According to r²SCAN+rVV10, LiMg3IrPtGa2 in P-4m2, #115 has a ρ of 8.33 g cm⁻³, a signed distance to the hull of all other phases (positive above) of 74 meV/atom, a cohesive energy per atom of 3.87 eV per atom and an electronic density of states at the Fermi level N(E_F) of 0.35 per eV per atom.
At the r²SCAN+U level, Cr3Sb5O16 in Cc, #9 shows a bulk modulus B_0 of 181 GPa.
According to the study of doping limits (r²SCAN+rVV10, against HSE06's band edges), Mg30HgZnSe31 in P4mm, #99 has a p-type Fermi-level pinning energy above the valence-band maximum of 0.84 eV, an n-type doping limit below the conduction band minimum of 1.15 eV and a doping limit (lesser of n-type and p-type) of 0.84 eV.
According to r²SCAN+U, Mn2Sc3AlO8 in P4332 has a magnetization M of 0.00 Bohr magnetons per atom.
At the DFT (r2SCAN) level, delafossite SmCuO2 shows a ρ of 6.20 g cm⁻³ and a signed distance to the hull of all other phases (positive above) of 34 meV/atom.
At the DFT (r2SCAN) level, Ta3SiN in Cmcm, #63 shows a formation enthalpy of -0.84 eV per atom.
At the DFT (r2SCAN) level, Sr8Ca8Y7BeRu8O48 in P1, #1 shows a V/N of 13.1 Å³/atom.
At the DFT (r2SCAN) level, the (21-30) facet of Sr3RhPt2Sn3 in P-62m, #189 shows a surface energy of 0.85 J/m^2.
At the HSEsol level, Al3TeS2 in Cm shows a theoretical electronic band gap of 2.18 eV.
According to the study of a defect (r²SCAN, against HSE06's band edges, with one trapped carrier's self-interaction removed), N on O's site in KCuU2V2O12 in P21/c has a defect formation energy at mid-gap under the most favorable growth conditions of 3.49 eV.
At the DFT (r2SCAN) level, KTl3F4 in P4/nmm shows an ε_elec from r2SCAN of 3.62.
At the the study of a defect in DD-RSH-CAM (with r²SCAN's lattice and size correction) level, a Cs-for-Ba substitution (Cs_{Ba}) in NiAs-type BaO shows a depth of the defect donor level below the conduction band edge (DD-RSH-CAM functional) of 3.70 eV, a defect acceptor level above the VBM (DD-RSH-CAM) of 1.25 eV and a distance of the deepest charge transition level from the closer band edge, calculated with DD-RSH-CAM of 1.25 eV.
According to DFT (r2SCAN), TlTaNb12O33 in Pmmm, #47 has a formation enthalpy of -2.82 eV per atom.
According to the study of doping limits (r²SCAN, against HSE06's band edges), Sr2CaMoO6 in P21/c has a p-type Fermi-level pinning energy above the valence-band maximum of 1.98 eV and an n-type doping limit below the conduction band minimum of -0.55 eV.
At the DFT (r2SCAN) level, ZnRe2N4 in P63/mmc, #194 shows a ρ of 10.43 g cm⁻³, a signed distance to the hull of all other phases (positive above) of 13 meV/atom and a cohesive energy per atom of 5.27 eV per atom.
According to r²SCAN+rVV10, the (0001) facet of Sb2Te2S in R-3m, #166 has a surface energy of 0.16 J/m^2.